Calculated properties

## Ag2CdSiTe3S (Cm)
DFT-HSE06 results
calculated bandgap: 1.19 eV

## Cd31Be8RuTe40 (P1)
r²SCAN+rVV10 results
volume per atom: 31.6 Å³/atom